Simulation summary

Calculations on orthorhombic SrCrMn2F8(1 0 0) surface (#65) (film thickness 7.0 Å) with HSEsol (remark: not the ground state) yield an EA of 2.92 eV.

With DFT-HSE06, we obtain for orthorhombic GaAl4P4As(1 0 0) surface (#44) (film thickness 7.8 Å) an EA of 4.04 eV.

Calculations on orthorhombic SrWO4(1 1 0) surface (#36) (film thickness 11.2 Å) with BEEF-vdW yield an EA of 3.02 eV.

Calculations on orthorhombic MgZn2S2Te(1 0 0) surface (#44) (film thickness 6.0 Å) with HISS yield an EA of 3.03 eV.

Calculations on a 2D sheet of rhombohedral GaGeSe (#166) (2L) with PBEsol+D3(BJ) yield an EA of 4.56 eV.

Calculations on hexagonal AgAuAl2O4(11-20) surface (#187) (film thickness 7.2 Å) with vdW-DF-C09 yield an EA of 4.10 eV.

Calculations on a 2D sheet of Pt3S2TeSe3 with DFT-PBEsol (remark: doubtful) yield an EA of 4.56 eV.

Calculations on monoclinic Ba2Ta2O7(1 1 0) surface (#12) (film thickness 18.6 Å) with DFT-r2SCAN yield an EA of 1.87 eV.